DFT results

We ran DD-RSH-CAM on Sc replacing Mo in 2H-MoSe2 and found that its distance from the Sc atom to its nearest neighbour, Se (charge -3) is 2.59 Å and its displacement of the Sc atom from the lattice site (charge -3) is 0.01 Å.
When Sc replacing Zn in tetragonal MgZnSe2 (space group P-4m2) (an ordered alloy) is calculated with r2SCAN+rVV10, the distance from the Sc atom to its nearest neighbour, Se (charge 0) is 2.65 Å and the displacement of the Sc atom from the lattice site (charge 0) is 0.01 Å.